formula & symmetry & method & ΔE_f [eV atom⁻¹] \\
\hline
NdCuSe2 & P21/c & r²SCAN & -1.46 \\